First-principles data

rutile VO2 (space group P4_2/mnm), (1 0 0)-oriented surface, t_film = 9.1 Å by GGA-PBE (remark: doubtful) -> D(E) averaged from about 0.2 eV below to about 0.2 eV above E_F 0.666 states/eV per atom
SrCa2Cu3O6 (space group P2/m), substitutional N on the O site (NO) (site 1 of 2), sublattice concentration 1/12 by r²SCAN -> D(E) averaged from about 0.4 eV below to about 0.4 eV above E_F 0.284 states/eV per atom
CdSnP2 (space group R3m), Sb substituting for Cd, 1 in 7 by GGA-PBEsol -> energy of substitution 1.1 eV
In2TeP (space group R-3m), substitutional Se on the P site (SeP), sublattice concentration 1/7 by r²SCAN -> energy of substitution -0.9 eV
Pd5CdAs (space group P4/mmm), neutral Pd-on-Cd antisite, 28-atom cell by GGA-PBE -> D(E) averaged from about 0.4 eV below to about 0.4 eV above E_F 0.500 states/eV per atom
Al12Sb3PAs8 (space group Cm) by GGA-PBE -> directional harmonic mean hole mass ⟨1/m_h*⟩⁻¹ 0.229 m_0, formation energy referenced to the Imm2 phases of Al3PAs2 and Al3SbAs2 6.485 meV atom⁻¹
HfTi2N3 (space group P-3m1), (10-10)-oriented surface, t_film = 10.7 Å by GGA-PBE -> surface energy per unit area 2.4 J m⁻²
W3HfS8 (space group P-6m2), substitutional Nb on the W site (NbW) (site 2 of 2), sublattice concentration 1/9 by PET-OMat-S (machine-learned potential) (remark: doubtful: it includes the strain energy of another functional's geometry) -> energy of substitution -1.0 eV